DFT results

- Nb2Mo3 (P4/mmm, No. 123), (110) surface, slab thickness = 4.5 Å: DFT-r2SCAN electron work function 4.41 eV
- RhAl8 (I4/mmm), (001) surface, 7.9 Å film: DFT-r2SCAN electron work function 4.43 eV
- YAl (Pm-3m), (110) surface, 5.0 Å film: vdW-DF3-opt1 electron work function 3.36 eV
- Ti2TeSe6, point defect Sb_Te in a sheet, 1 in every 5 substituted: r2SCAN+D3(BJ) electron work function 5.62 eV
- Co2TlSe2 (I4/mmm, No. 139), (101) surface, slab thickness = 7.3 Å: DFT-HSE06 (remark: doubtful: this k-mesh is coarse for a metal) electron work function 4.23 eV
- PdPtGe (P63mc, No. 186), (10-10) surface, slab thickness = 10.6 Å: DFT-r2SCAN electron work function 4.81 eV
- Ni2AuSn2 (P3m1), (11-20) surface, 6.4 Å film: HSE12+SOC electron work function 4.56 eV
- Hf3TaRh2 (P4/mmm, No. 123), (110) surface, slab thickness = 9.2 Å: DFT (LDA) electron work function 4.32 eV
- ThCuAsO (P4/nmm, No. 129), (100) surface, slab thickness = 5.9 Å: DFT-PBEsol electron work function 3.37 eV
- elemental gallium-III, (110) surface, slab thickness = 6.0 Å: DFT-HSE06 electron work function 4.52 eV [measured: Ga (phase not stated): work function = 4.2 eV (polycrystal or average over low-index faces)]
- NbV4Fe5 (P4/mmm), (110) surface, 7.9 Å film: DFT-PBEsol electron work function 4.61 eV
- CoNi2Al4 (R-3m, No. 166), (0001) surface, slab thickness = 19.4 Å: DFT-PBEsol electron work function 4.26 eV
- CoAg3Cu2 (C2/m, No. 12), (100) surface, slab thickness = 4.1 Å: HSE12 (remark: doubtful) electron work function 4.18 eV
- Sc2IrCo (Fm-3m, No. 225), (110) surface, slab thickness = 6.7 Å: DFT-PBEsol electron work function 4.16 eV
- Ta4SiSe8 (F-43m), (001) surface, 5.2 Å film: DFT-r2SCAN electron work function 4.65 eV
- Hf2Co2In (P4/mbm, No. 127), (100) surface, slab thickness = 10.6 Å: DFT-HSE06 electron work function 3.53 eV
- Sr2P (R-3m, No. 166), (11-20) surface, slab thickness = 6.7 Å: DFT-PBEsol electron work function 2.51 eV
- Cs2BiF6 (Fm-3m, No. 225), (111) surface, slab thickness = 10.7 Å: r2SCAN+SOC electron work function 5.55 eV
- CoCu (R-3m, No. 166), (11-20) surface, slab thickness = 5.0 Å: r2SCAN+rVV10 electron work function 4.53 eV
- Nb8Pt, (110) thin film, with a thickness of about 14 Å: DFT-HSE06 electron work function 4.56 eV
- Sc4SiPS2, (100) thin film, t ≈ 10 Å, outermost Sc atoms replaced with In: DFT-HSE06 electron work function 3.89 eV
- CaRuAsF (P4/nmm, No. 129), (101) surface, slab thickness = 10.8 Å: DFT-PBEsol electron work function 4.16 eV
- Sr2MgZn (R3m, No. 160), (11-20) surface, slab thickness = 7.1 Å: v2-sregTM electron work function 2.97 eV
- W4Mo4Cr (Fmmm, No. 69), (010) surface, slab thickness = 18.7 Å: DFT-r2SCAN electron work function 4.34 eV